With r2SCAN meta-GGA, we obtain for an In atom (bonded to 6 O; 3.10 Å from the defect) at interstitial H (charge -1; as a hydroxyl; nearest metals In at 2.5 Å, Ga at 2.6 Å, In at 2.8 Å, In at 2.8 Å and Zn at 2.9 Å) in amorphous InGaZnO4 of low density (5.53 g/cm³) (remark: not checked against measurements; a learned potential made the glass; it may ionize in a larger cell; metals trap two of the electrons, and in HSE06 such forms are almost never as stable as charge +1; without the cell's charged background, about 0.2 eV higher per unit of positive charge; with the core hole its sign may differ) an initial-state In 1s core-level binding energy shift relative to the In average in the defect-free film of -0.13 eV and an initial-state chemical shift of the In 1s XPS binding energy from the same atom's defect-free value of 0.06 eV.